TaWN$_2$ [P3m1] ([0001] axis strained uniaxially by -2%) was studied in WC, where its density of states within about 0.2 eV of the Fermi level equals 0.682 states/eV per atom and its mean Fermi velocity equals 3.019 10⁵ m/s. InGa4N2Sb3 [R3m] was studied in DFT (r2SCAN), where its density of states within about 0.2 eV of the Fermi level equals 0.183 states/eV per atom. Within optB88-vdW, TiSnSe$_4$ [P2/m] (biaxially strained by -3% in the (100) plane) is found to have a density of states within about 0.2 eV of the Fermi level of 0.258 states/eV per atom. ZrTi3Si4 [Pm] (-1.2% biaxial strain in the (100) plane) was studied in DFT-PBE, where its density of states within about 0.2 eV of the Fermi level equals 0.312 states/eV per atom, its energy relative to the unstrained cell equals 4.514 meV/atom and its mean in-plane stress, positive in tension equals -3.887 GPa. Within DFT-PBEsol, FeCoNi$_2$ [Pmmm] (remark: doubtful) is found to have a density of states within about 0.2 eV of the Fermi level of 0.864 states/eV per atom and a mean Fermi velocity of 2.860 10⁵ m/s. EuSe [Fm$\bar{3}$m] (fixed EuS cell) was studied in DFT-PBEsol (remark: doubtful), where its density of states within about 0.2 eV of the Fermi level equals 0.767 states/eV per atom and its spin polarisation near the Fermi level equals 79.79 %. Within DFT (r2SCAN), AgCuAl$_2$ [Imm2] is found to have a density of states within about 0.2 eV of the Fermi level of 0.231 states/eV per atom and a mean Fermi velocity of 9.337 10⁵ m/s. NiCoB$_2$ [P2$_1$/m] ([100] axis strained uniaxially by -1.5%) was studied in SCAN, where its density of states within about 0.2 eV of the Fermi level equals 0.446 states/eV per atom.